Q: What does PBE give for Al2Ni5Pt [R-3m, rhombohedral] (remark: doubtful)?
A: The density of states within about 0.2 eV of the Fermi level is 0.771 states/eV per atom.

Q: What does r²SCAN give for CoPdTe4 [P2/m, monoclinic] (-2.4% biaxial strain parallel to (001))?
A: The density of states within about 0.2 eV of the Fermi level is 0.337 states/eV per atom.

Q: What does WC give for CdI2-type palladium ditelluride?
A: The density of states within about 0.2 eV of the Fermi level is 0.480 states/eV per atom.

Task: estimate the PBEsol result for C4SiW3 [P-43m, cubic].
Answer: density of states within about 0.2 eV of the Fermi level 0.495 states/eV per atom